spinel cadmium thioaluminate; DFT-r2SCAN; shear modulus: 36 GPa; elastic modulus: 96 GPa
Al32O47 (P1); DFT-r2SCAN; shear modulus: 160 GPa; elastic modulus: 396 GPa
antimony telluroiodide (SbTeI) (C2/m); r2SCAN+D4; shear modulus: 9 GPa; elastic modulus: 23 GPa
TcNb9Hf2 (P4/mmm); DFT-r2SCAN; shear modulus: 20 GPa; elastic modulus: 58 GPa
WTaSrNaO6 (P4mm); DFT-r2SCAN; shear modulus: 98 GPa; elastic modulus: 254 GPa
SrSbSe2F (Pca21); r2SCAN+rVV10; shear modulus: 13 GPa; elastic modulus: 33 GPa
CuPdO2 (Pmna); r2SCAN+U; shear modulus: 41 GPa; elastic modulus: 115 GPa
NiPd2Sn4 (R-3m); DFT-r2SCAN; shear modulus: 38 GPa; elastic modulus: 102 GPa
ordered PtSe1.5S0.5 (P-3m1); r2SCAN+rVV10; shear modulus: 31 GPa; elastic modulus: 75 GPa
zinc thioaluminate (ZnAl2S4) (I-4); DFT-r2SCAN; shear modulus: 32 GPa; elastic modulus: 79 GPa
BaMg2Si2O7 (Cmcm); DFT-r2SCAN; shear modulus: 33 GPa; elastic modulus: 88 GPa
Ca4Pb3Ti3Ta5O24F3 (P1); DFT-r2SCAN; shear modulus: 74 GPa; elastic modulus: 184 GPa
Y3N2F2 (R-3m); r2SCAN+D4; shear modulus: 82 GPa; elastic modulus: 202 GPa
Cu3TlS2 (P2_1/c); DFT-r2SCAN; shear modulus: 15 GPa; elastic modulus: 41 GPa
CuNi3Ge6 (I4/mmm); DFT-r2SCAN; shear modulus: 41 GPa; elastic modulus: 110 GPa
3R-cuprous chromite; DFT-r2SCAN; shear modulus: 60 GPa; elastic modulus: 161 GPa
CuCd2InSe4 (I-42m); r2SCAN+rVV10; shear modulus: 18 GPa; elastic modulus: 49 GPa
Ga2In2AsP3 (C2); DFT-r2SCAN; shear modulus: 42 GPa; elastic modulus: 107 GPa
barium gallate (BaGa2O4) (P6_3); DFT-r2SCAN; shear modulus: 36 GPa; elastic modulus: 94 GPa
Co2FeMn2 (I4/mmm); DFT-r2SCAN; shear modulus: 106 GPa; elastic modulus: 259 GPa
Pb2Mn3O8 (P213); DFT-r2SCAN; shear modulus: 22 GPa; elastic modulus: 61 GPa
LaMn7O12 (Im-3); DFT-r2SCAN; shear modulus: 81 GPa; elastic modulus: 214 GPa
SnPbS2 (R3m); DFT-r2SCAN; shear modulus: 17 GPa; elastic modulus: 45 GPa
AlLaSr2Ge2O9 (C2/c); DFT-r2SCAN; shear modulus: 43 GPa; elastic modulus: 108 GPa